Computed values

Crystal  Space group  Case  Theory  Result
Ga6PAs5  P31m, #157  tin replacing arsenic (Sn_As) (site 2 of 2), 1 of 15 replaced  HSE06  calculated widest gap in the density of states around E_F 1.160 eV; calculated E_LUMO − E_HOMO 0.000 eV
FeIr2Pd (11-20)  R-3m, #166  4.0 Å thick film  HSE06  total magnetic moment per atom 0.96 μB/atom